Simulation summary

* PrCo2Si2 in I4/mmm: DFT (r2SCAN) average DOS within approximately ±0.4 eV of the Fermi level 1.042 states/eV per atom, spin polarization P close to the Fermi level 49.38 %, highest spin moment of any atom 1.891 μ_B